Calculated properties

Within DFT (r2SCAN), a (001)-oriented surface of Ni4AgS8 in F-43m (4.8 Å slab) is found to have a mean nearest-neighbour (NN) spacing of 2.219 Å, a film thickness measured between the outermost atomic centers of 2.580 Å and a minimum atomic pair distance r_min of 2.195 Å.
Within DFT (PBEsol), a (11-20)-oriented surface of Au2InSn in R3m (5.9 Å slab) is found to have a mean nearest-neighbour (NN) spacing of 2.720 Å, a film thickness measured between the outermost atomic centers of 4.147 Å and a minimum atomic pair distance r_min of 2.687 Å.
Within DFT (PBEsol), a slab cut parallel to the (101) plane of CaY4Pt5 (roughly 10 Å in thickness, a {510} face of the cubic parent, outermost platinum substituted with palladium) is found to have a mean nearest-neighbour (NN) spacing of 2.823 Å, a thickness d from the bottommost to the topmost atom of 8.963 Å and a shortest interatomic distance between a substituted site and the remainder of the film of 2.753 Å.
A (001)-oriented surface of Gd2S3-type yttrium oxide (12.8 Å slab) was studied in hybrid DFT (HSE06), where its mean nearest-neighbour (NN) spacing equals 2.189 Å, its film thickness measured between the outermost atomic centers equals 11.53 Å and its minimum atomic pair distance r_min equals 2.069 Å.
A (110)-oriented surface of ordered HgSe0.5Te0.5 in Pmn2_1 (8.0 Å slab) was studied in DFT (r2SCAN), where its mean nearest-neighbour (NN) spacing equals 2.589 Å, its film thickness measured between the outermost atomic centers equals 8.151 Å and its minimum atomic pair distance r_min equals 2.466 Å.
Within DFT (PBEsol), a (010)-oriented surface of barium monosilicide (BaSi) in Pnma (8.1 Å slab) is found to have a mean nearest-neighbour (NN) spacing of 2.844 Å, a film thickness measured between the outermost atomic centers of 6.753 Å and a minimum atomic pair distance r_min of 2.347 Å.
A (11-20)-oriented surface of La2Au6Al in P-3m1 (12.5 Å slab) was studied in DFT (r2SCAN), where its mean nearest-neighbour (NN) spacing equals 2.717 Å, its film thickness measured between the outermost atomic centers equals 12.38 Å and its minimum atomic pair distance r_min equals 2.519 Å.
A (001)-oriented surface of AuSb in Pnma (11.2 Å slab) was studied in DFT (PBEsol), where its mean nearest-neighbour (NN) spacing equals 2.738 Å, its film thickness measured between the outermost atomic centers equals 9.059 Å and its minimum atomic pair distance r_min equals 2.684 Å.
Within DFT (r2SCAN), a (100)-oriented surface of LaRhGe in I4_1md (8.7 Å slab) is found to have a mean nearest-neighbour (NN) spacing of 2.581 Å, a film thickness measured between the outermost atomic centers of 6.885 Å and a minimum atomic pair distance r_min of 2.348 Å.
Within DFT (r2SCAN), the (110) surface of WRu2Zn in P4/mmm (8.6 Å film) is found to have a mean nearest-neighbour (NN) spacing of 2.561 Å, a film thickness measured between the outermost atomic centers of 7.021 Å and a minimum atomic pair distance r_min of 2.492 Å.
A slab cut parallel to the (110) plane of VWFe2 (about 8 Å thick, with nickel in place of the outermost iron) was studied in DFT (PBEsol), where its mean nearest-neighbour (NN) spacing equals 2.372 Å, its thickness d from the bottommost to the topmost atom equals 6.151 Å and its shortest interatomic distance between a substituted site and the remainder of the film equals 2.268 Å.
Within DFT (r2SCAN), a (010)-oriented surface of ordered Ta0.5Nb0.5W3 in Imm2 (9.0 Å slab) is found to have a mean nearest-neighbour (NN) spacing of 2.703 Å, a film thickness measured between the outermost atomic centers of 6.883 Å and a minimum atomic pair distance r_min of 2.641 Å.